Computed values

Cl-passivated Ge(111) (one Cl per top-layer Ge), recoil ejection of GeCl from the surface, GeCl group with 3 Ge–Ge bonds to the solid and its Ge at 2.16 Å below the outermost atom, launched as a whole with 5.81 eV along the outward normal, 1.25 nm² surface cell, T = 0 K, single trajectory by r2SCAN molecular dynamics => net restoring force F acting on the recoiling GeCl at 181.24 fs 0.43 eV/Å, net restoring force F acting on the recoiling GeCl at 221.42 fs 0.35 eV/Å, net restoring force F acting on the recoiling GeCl at 261.61 fs 0.25 eV/Å